Calculated properties

According to r2SCAN+rVV10, ZrInAgTe4 in C2/m, #12 has a calculated density of 6.24 g/cm³, a formation energy with respect to competing phases of 70 meV atom⁻¹ and a cohesive energy of 3.69 eV per atom.
At the r2SCAN+U level, FeO2 in P42/mnm shows a calculated density of 4.81 g/cm³ and a formation energy with respect to competing phases of 144 meV atom⁻¹.
At the r2SCAN+rVV10 level, Hg3P2 in R-3m, #166 shows a calculated density of 8.25 g/cm³, a formation energy with respect to competing phases of 110 meV atom⁻¹ and a cohesive energy of 1.75 eV per atom.
At the r2SCAN+rVV10 level, YNiTiS5 in P-1 shows a calculated density of 3.77 g/cm³, a formation energy with respect to competing phases of 186 meV atom⁻¹ and a cohesive energy of 4.99 eV per atom.
According to r2SCAN, In4WO5 in P4/nmm has a calculated density of 6.78 g/cm³, a formation energy with respect to competing phases of 77 meV atom⁻¹, a cohesive energy of 4.66 eV per atom and a DOS(E_F) of 0.14 per eV per atom.
According to r2SCAN, Ga2N in I-42d has a calculated density of 6.20 g/cm³, a formation energy with respect to competing phases of 440 meV atom⁻¹, a cohesive energy of 3.48 eV per atom and a DOS(E_F) of 0.13 per eV per atom.
At the r2SCAN+rVV10 level, TiRu2O7 in P21/c shows a calculated density of 5.77 g/cm³, a formation energy with respect to competing phases of 8 meV atom⁻¹ and a cohesive energy of 5.58 eV per atom.
According to r2SCAN, AgPdFe2 in P4/nmm, #129 has a calculated density of 9.63 g/cm³, a formation energy with respect to competing phases of -7 meV atom⁻¹, a cohesive energy of 4.15 eV per atom and a DOS(E_F) of 0.42 per eV per atom.
At the r2SCAN level, Cu5Si2S in Cmcm, #63 shows a calculated density of 6.14 g/cm³, a formation energy with respect to competing phases of 79 meV atom⁻¹, a cohesive energy of 4.10 eV per atom and a DOS(E_F) of 0.23 per eV per atom.
At the r2SCAN level, W4Si3 in P4/nmm shows a calculated density of 13.60 g/cm³, a formation energy with respect to competing phases of 7 meV atom⁻¹, a cohesive energy of 6.75 eV per atom and a DOS(E_F) of 0.22 per eV per atom.
At the r2SCAN+U level, Mo20O49 in P1 shows a calculated density of 3.66 g/cm³ and a formation energy with respect to competing phases of 13 meV atom⁻¹.
At the r2SCAN level, stishovite (SiO2) shows a calculated density of 4.27 g/cm³, a formation energy with respect to competing phases of 143 meV atom⁻¹ and a cohesive energy of 6.33 eV per atom. Experimentally, it has a density of 4.28 g/cm³ (stishovite, ambient conditions) and a cohesive energy of 6.252 eV per atom (stishovite, 298 K, enthalpy of atomisation from thermochemical data).
At the r2SCAN+U level, V3CrO6 in Ia-3, #206 shows a calculated density of 4.85 g/cm³ and a formation energy with respect to competing phases of -2 meV atom⁻¹.
According to r2SCAN+rVV10, AlCuBi2S5 in Pnma, #62 has a calculated density of 5.65 g/cm³, a formation energy with respect to competing phases of 25 meV atom⁻¹ and a cohesive energy of 3.81 eV per atom.
At the r2SCAN level, Sc2SrO4 in Cmcm, #63 (non-spin-polarized) shows a calculated density of 4.56 g/cm³ and a cohesive energy of 6.65 eV per atom. Measurements on Sc2SrO4 (Pnma) find a density of 4.59 g/cm³.
At the r2SCAN level, Co4Fe4Li7As8 in Pmm2, #25 shows a calculated density of 5.12 g/cm³, a cohesive energy of 3.54 eV per atom and a DOS(E_F) of 0.358 per eV per atom.
According to r2SCAN, Cr2Si in Immm has a calculated density of 5.74 g/cm³, a formation energy with respect to competing phases of 106 meV atom⁻¹, a cohesive energy of 3.97 eV per atom and a DOS(E_F) of 0.61 per eV per atom.
According to r2SCAN, CoCuBa2N2 in P21/c, #14 has a calculated density of 5.68 g/cm³, a formation energy with respect to competing phases of -8 meV atom⁻¹ and a cohesive energy of 4.24 eV per atom.
At the r2SCAN+rVV10 level, Sn2InCuSiN4 in Cc, #9 shows a calculated density of 6.15 g/cm³, a formation energy with respect to competing phases of 158 meV atom⁻¹ and a cohesive energy of 4.43 eV per atom.
At the r2SCAN+rVV10 level, Nb2SeS2 in P21/m shows a calculated density of 5.76 g/cm³, a formation energy with respect to competing phases of 44 meV atom⁻¹, a cohesive energy of 5.69 eV per atom and a DOS(E_F) of 0.38 per eV per atom.
According to r2SCAN, In2Sc2N3 in P3m1, #156 has a calculated density of 5.19 g/cm³, a formation energy with respect to competing phases of 55 meV atom⁻¹, a cohesive energy of 5.11 eV per atom and a DOS(E_F) of 0.13 per eV per atom.
At the rev-vdW-DF2 level, S in I222 shows a calculated density of 2.00 g/cm³ and a formation energy with respect to competing phases of 14 meV atom⁻¹. Measurements on S (S8 molecular solid, Fddd) find a density of 2.07 g/cm³ (298 K).
According to r2SCAN+rVV10, Sn3Co3As4 in Pc, #7 has a calculated density of 7.76 g/cm³, a formation energy with respect to competing phases of 49 meV atom⁻¹, a cohesive energy of 3.90 eV per atom and a DOS(E_F) of 0.36 per eV per atom.
According to r2SCAN, Zn2Cr in P63/mmc, #194 has a calculated density of 7.12 g/cm³, a cohesive energy of 2.26 eV per atom and a DOS(E_F) of 0.06 per eV per atom.